According to HSE06 on r2SCAN+rVV10 geometries, a free-standing (001) film of 6 cation layers cut from polar orthorhombic (Pca21) HfO2 (polar axis c, with 1 × (O replaced by N on the positive face and H⁺ added on the negative face) per 26 Å² cell) (remark: not checked against measurements; sensitive to the arrangement of H; the k-mesh can miss a band edge) has an electron affinity (EA) based on the bulk conduction band edge, on the face with positive polarisation charge of 2.02 eV and an electron affinity of the P− face measured from the bulk E_C of 1.38 eV.

At the r2SCAN+rVV10 level, a free-standing (101) film of 6 cation layers cut from polar orthorhombic (Pca21) Hf0.5Zr0.5O2 (polar axis c, Hf and Zr in alternate planes, with 3 H2O taken up on each face and 1 × (H⁺ taken off on the positive face and H⁺ added on the negative face) per 37 Å² cell) (remark: not checked against measurements; sensitive to the arrangement of H; the k-mesh can miss a band edge) shows an electron affinity (EA) based on the bulk conduction band edge, on the face with positive polarisation charge of 2.30 eV and an electron affinity of the P− face measured from the bulk E_C of 1.04 eV.

At the r2SCAN+rVV10 level, a slab model of the monoclinic ZrO2 (-101) surface (P21/c, free-standing, 8 cation layers) (peroxo groups on both surfaces from 1 additional O per 35 Å² on each) (remark: not checked against measurements; the k-mesh can miss a band edge) shows a bulk-based electron affinity of the surface with the higher vacuum level of 4.05 eV and a bulk-referenced electron affinity (lower-vacuum-level side) of 2.92 eV.

At the one-shot HSE06 on r2SCAN+rVV10 orbitals and geometries level, a free-standing (110) film of 3 cation layers cut from zinc blende (F-43m) ZnO (indexed on a 4.5 × 4.5 × 4.5 Å cell, bare) (remark: not checked against measurements; the k-mesh can miss a band edge) shows an E_vac − E_CBM(bulk) averaged over both faces of 4.57 eV.